DFT results

Gd₂Zr₂O₇ (gadolinium zirconium oxide) (C2/m, No. 12) was studied in HSE06, where its calculated energy band gap equals 5.72 eV.
Within GW (G₀W₀@PBEsol), Cs₂CdGeTe₄ (I4̄2m, No. 121) is found to have a calculated energy band gap of 1.87 eV.
Within HSE06, B5AlP5As (P3m1) is found to have a calculated energy band gap of 0.47 eV.
WTaSiGe₃ (C2, No. 5) (using the WHfSiGe₃ cell parameters) was studied in MS0, where its calculated energy band gap equals 0.00 eV.
Within PBEsol+DMFT, the Ti-Co-Pt-Al compound TiCoPtAl (F4̄3m, No. 216) is found to have a calculated energy band gap of 0.00 eV.
GeSnC (Imma, No. 74) was studied in HSE06, where its calculated energy band gap equals 0.00 eV.
TiS₂ (titanium sulfide) (R3̄m, No. 166) (at p = 4 GPa) was studied in BEEF-vdW, where its calculated energy band gap equals 0.00 eV. Experiment gives TiS2 (P-3m1) at ambient pressure a band gap of 0.2 eV (approximate, degenerate semiconductor).
Within DD-r2SCANH, RbNa₂Cu₃P₂ (rubidium sodium copper phosphide) (R3̄m, No. 166) is found to have a calculated energy band gap of 1.19 eV.
the Nb-Ni-Bi compound Nb₂NiBi (P2₁/m, No. 11) (+1% isotropic strain within the (010) plane) was studied in LDA, where its calculated energy band gap equals 0.00 eV.
the Mg-Ni-Ga compound MgNi₂Ga (P4₂/mmc, No. 131) was studied in r2SCAN+rVV10, where its calculated energy band gap equals 0.00 eV.
Ta8Nb2MnMo (I4/mmm) was studied in GGA-PBEsol, where its calculated energy band gap equals 0.00 eV.
Within HSE06, ordered AlAs₀.₈Sb₀.₂ (I4̄, No. 82) (+0.75% [001] uniaxial strain) is found to have a calculated energy band gap of 1.96 eV.